Calculated properties

r²SCAN run on Ba5Ru2O10 (C2221) finished: electron density of states mass = 6.8 m_e, effective density of conduction states at 300 K = 4.5e+20 per cm³, distance to the next conduction band of its spin = 0.00 eV, hole mass = 18 m_e, hole density of states mass = 9.6 m_e, effective density of valence states at 300 K = 7.5e+20 per cm³
r²SCAN+U run on francium rubidium cerium chloride (Fr₂RbCeCl₆) (Fm3̄m) finished: electron density of states mass = 25 m_e, effective density of conduction states at 300 K = 3.1e+21 per cm³, distance to the next conduction band of its spin = 0.00 eV, distance to the conduction bottom of the other spin = 0.81 eV, hole density of states mass = 21 m_e, effective density of valence states at 300 K = 2.4e+21 per cm³
r²SCAN+rVV10 run on C₁₆H₁₂BrN (C2) finished: electron density of states mass = 5.1 m_e, effective density of conduction states at 300 K = 2.8e+20 per cm³, distance to the next conduction band = 0.04 eV, hole mass = 12 m_e, hole density of states mass = 8.5 m_e, effective density of valence states at 300 K = 6.2e+20 per cm³
r²SCAN+rVV10 run on C12H11Cl2N5O2 (P-1) finished: electron density of states mass = 13 m_e, effective density of conduction states at 300 K = 1.1e+21 per cm³, distance to the next conduction band = 0.00 eV, hole mass = 8.2 m_e, hole density of states mass = 6.9 m_e, effective density of valence states at 300 K = 4.6e+20 per cm³
r²SCAN run on Sr₃GeO₅ (I4cm) finished: electron density of states mass = 0.41 m_e, effective density of conduction states at 300 K = 6.7e+18 per cm³, distance to the next conduction band = 1.57 eV, hole mass = 2.1 m_e, hole density of states mass = 12 m_e, effective density of valence states at 300 K = 1.1e+21 per cm³
r²SCAN run on YCrS3 (Pnma) finished: electron density of states mass = 0.85 m_e, effective density of conduction states at 300 K = 2e+19 per cm³, distance to the next conduction band of its spin = 0.00 eV, distance to the conduction bottom of the other spin = 0.86 eV, hole mass = 3.1 m_e, hole density of states mass = 3.6 m_e
r²SCAN+U run on SrLaTiO4 (Aem2) finished: electron density of states mass = 1.1 m_e, effective density of conduction states at 300 K = 2.8e+19 per cm³, distance to the next conduction band of its spin = 0.31 eV, distance to the conduction bottom of the other spin = 0.12 eV, hole mass = 2.4 m_e, hole density of states mass = 8.2 m_e
r²SCAN run on strontium aluminum osmium oxide (Sr₂AlOsO₆) (Fm3̄m) finished: electron density of states mass = 2.1 m_e, effective density of conduction states at 300 K = 7.5e+19 per cm³, distance to the next conduction band of its spin = 0.58 eV, hole mass = 1.6 m_e, hole density of states mass = 2.9 m_e, effective density of valence states at 300 K = 1.2e+20 per cm³
r²SCAN+rVV10 run on C₄H₁₄N₃O₁₂S₂Tb (P1̄) finished: electron density of states mass = 14 m_e, effective density of conduction states at 300 K = 1.4e+21 per cm³, distance to the next conduction band = 0.01 eV, hole mass = 8.9 m_e, hole density of states mass = 6.7 m_e, effective density of valence states at 300 K = 4.3e+20 per cm³
r²SCAN+U run on lithium cobalt aluminum fluoride (LiCoAlF₆) (P4₂nm) finished: electron density of states mass = 46 m_e, effective density of conduction states at 300 K = 7.9e+21 per cm³, distance to the next conduction band of its spin = 0.00 eV, hole density of states mass = 34 m_e, effective density of valence states at 300 K = 4.9e+21 per cm³, distance to the next valence band of its spin = 0.00 eV
r²SCAN+rVV10 run on RaCaCl4 (P2/c) finished: electron density of states mass = 0.41 m_e, effective density of conduction states at 300 K = 6.7e+18 per cm³, distance to the next conduction band = 0.47 eV, hole mass = 6.3 m_e, hole density of states mass = 9.9 m_e, effective density of valence states at 300 K = 7.8e+20 per cm³
r²SCAN+U run on MgCoMnF6 (P-31c) finished: electron density of states mass = 25 m_e, effective density of conduction states at 300 K = 3e+21 per cm³, distance to the next conduction band of its spin = 0.00 eV, distance to the conduction bottom of the other spin = 0.82 eV, hole mass = 6.3 m_e, hole density of states mass = 9.6 m_e